Q: What does Boltzmann equation in r²SCAN give for SrAl<sub>2</sub>SiO<sub>6</sub> (space group Cmcm, no. 63) (temperature: 300)?
A: The directionally averaged lattice thermal conductivity κ<sub>L</sub> at room temperature from the r2SCAN phonon BTE is 19.41 W/mK.

Task: estimate the isotropic Eliashberg theory in r²SCAN result for tetragonal yttrium dicarbide (space group I4/mmm, no. 139).
Answer: isotropic Eliashberg T<sub>c</sub> 3.1 K
Experiment gives it a superconducting temperature of 3.88 K (CaC2 type, approximate, earlier report).

Q: What does DFT (PBEsol) give for LaNi2P2 (space group I4/mmm)?
A: The electrical resistivity due to phonon scattering at room temperature along the least resistive direction is 17.49 μΩ cm, the maximum-to-minimum directional resistivity ratio is 1.64 and the electrical resistivity of a square nanowire 8 nm wide at room temperature is 30.8 μΩ cm.

Task: estimate the DFT (r2SCAN) result for baddeleyite-type TiO2 (space group P21/c) (temperature: 300).
Answer: largest eigenvalue of κ<sub>lat</sub> (r2SCAN, phonon BTE, T = 300 K) 10.10 W/mK, isotopically pure average lattice thermal conductivity at room temperature (r2SCAN, BTE) 9.63 W/mK, four-phonon scattering fraction for heat-carrying modes at room temperature from the Boltzmann transport equation with r2SCAN 4 % and MFP below which phonons contribute 50% of κ<sub>lat</sub> at room temperature (r²SCAN, BTE) 12.9 nm

Q: What does PBEsol, harmonic give for PrRuGe (space group P4/nmm)?
A: The ω<sub>max</sub> (PBEsol phonons) is 259 cm⁻¹, the most negative imaginary-mode wavenumber calculated with the PBEsol functional (0 if none) is 0 cm⁻¹, the PBEsol frequency of the lowest zone-center optical mode (imaginary given as negative) is 99 cm⁻¹, the average Ge vibrational frequency (PBEsol) is 182 cm⁻¹, the single-axis r.m.s. vibration amplitude of germanium at 298 K calculated with the PBEsol functional is 0.083 Å and the single-axis r.m.s. vibration amplitude of germanium at 0 K calculated with the PBEsol functional is 0.0396 Å.

Q: What does DFT (r2SCAN) give for Pd6SnPo2 (space group I4mm)?
A: The magnetic moment is 0.00 Bohr magnetons per atom.

Task: estimate the DFT (r2SCAN) result for ZrSi2 (space group Cmcm).
Answer: electrical resistivity due to phonon scattering at room temperature along the least resistive direction 12.49 μΩ cm, maximum-to-minimum directional resistivity ratio 2.79, phonon-limited resistivity at 77 K from the Ziman formula (r2SCAN) 1.39 μΩ cm, temperature coefficient of resistivity (TCR) due to electron-phonon scattering at room temperature, calculated with r2SCAN 0.411 % per K, electron transport lifetime τ<sub>tr</sub> at room temperature (Drude model, r2SCAN) 20.6 fs and unscreened plasma frequency ω<sub>p</sub> from the r²SCAN functional 3.74 eV

Task: estimate the r²SCAN+rVV10 result for Ba2SeCl2 (space group I4/mmm).
Answer: E<sub>form</sub> -2.62 eV/atom

Task: estimate the DFT (PBEsol) result for K<sub>2</sub>Pd<sub>3</sub>O<sub>4</sub> (space group R-3m, no. 166) (remark: without LO-TO splitting).
Answer: highest Γ-point phonon frequency 569 cm⁻¹

Q: What does derived from a calculation of effective masses (r²SCAN on HSE06+D3's structure, without spin-orbit coupling) give for GaSeCl (space group P63mc)?
A: The average in-plane electron effective mass (r2SCAN) is 0.16 m₀.

Task: estimate the r²SCAN, for one domain at 0 K result for BaTiGe3O9 (space group P-6c2).
Answer: magnitude of d<sub>33</sub> along [001] 0.0 pC/N

Task: estimate the hybrid DFT (HSE06) result for Pb<sub>3</sub>BeO<sub>4</sub> (space group P6<sub>3</sub>, no. 173).
Answer: theoretical minimum direct energy gap 3.68 eV and theoretical band gap including spin-orbit coupling 3.35 eV